Compound  Symmetry  Theory  Remark  Result
SrTiO3(110) grown on cubic LaAlO3(110)  -  r2SCAN+rVV10  -  work of separation 3.50 J/m²; shortest distance across 1.88 Å; interface dipole 0.161 eV
NbAs(001) on top of Ge(100), coincidence cell 2  -  r2SCAN+rVV10 with HSE06 band edges  this method failed a lab check: a barrier's change between two metals on one substrate  electron barrier 0.653 eV; hole barrier 0.0181 eV
Ti3N2  Immm  r2SCAN+rVV10  -  energy of formation -1.7 eV per atom
I41md NbAs(101) on Fm-3m Li3Sb(110), fit 3  -  r2SCAN+rVV10 with HSE06 band edges  this method failed a lab check: a barrier's change between two metals on one substrate  electron barrier 0.366 eV; hole barrier 0.663 eV